First-principles data

We ran r²SCAN+rVV10 on Y2NPo (R-3m) (remark: the magnetic order is undecided) and found that its largest atomic moment is 0.05 μB, its magnetisation is 0.04 T, its size of the spin polarisation at Fermi level is 0.0 % and its lead of parallel spins over the best other order is 2 meV per magnetic atom.

We ran r²SCAN+rVV10 on KI2O5F (Cm) and found that its static dielectric constant is 10.9.

When the zinc tin arsenide Zn2Sn4As5 (No. 164) is calculated with r²SCAN+rVV10, the spin polarisation of the current, negative for the minority spin is 0.0 %, the root-mean-square Fermi velocity is 8.46 10⁵ m/s, the lowest plasma frequency of any direction is 4.22 eV, the resistivity times mean free path is 17.4 10⁻¹⁶ Ω m², the resistivity times mean free path, along the best axis is 15.9 10⁻¹⁶ Ω m² and the resistivity times mean free path, along the worst axis is 21.8 10⁻¹⁶ Ω m².

When CdGaPS (Pmn21) is calculated with a calculation of effective masses (r²SCAN on HSE06's structure, without spin-orbit coupling), the hole mass in the lightest direction is 0.18 mₑ, the hole mass in the heaviest direction is 24.41 mₑ, the holes' distance to the next band at their edge is 0.08 eV, the electrons' least distance to the next band, among the states near their edge is 0.61 eV, the holes' least distance to the next band, among the states near their edge is 0.04 eV and the mean mass of the heavier carrier in r2SCAN is 0.40 mₑ.

When TlCrSnS4 (P2/m) is calculated with r²SCAN+rVV10, the holes' distance to the next band at their edge is 0.36 eV, the electrons' least distance to the next band, among the states near their edge is 0.19 eV and the holes' least distance to the next band, among the states near their edge is 0.19 eV.

We ran HSE06 on the cesium aluminum silicide CsAlSi (No. 194) and found that its theoretical band gap is 0.52 eV.

We ran r²SCAN+rVV10 on the cadmium zirconium oxide CdZrO3 (No. 62) (remark: without LO-TO splitting) and found that its highest zone-center phonon is 759 cm-1.

When Na3Y(BO3)2 (No. 19) is calculated with PBEsol, quasi-harmonic to first order, the mean linear thermal expansion at 300 K by PBEsol is 9.0 10⁻⁶/K, the mean Grüneisen parameter at 300 K by PBEsol is 0.69, the thermal pressure coefficient at 300 K by PBEsol is 1.64 MPa/K, the thermal expansion along a at 300 K by PBEsol is 26.6 10⁻⁶/K, the thermal expansion along b at 300 K by PBEsol is 27.9 10⁻⁶/K and the thermal expansion along c at 300 K by PBEsol is -27.4 10⁻⁶/K.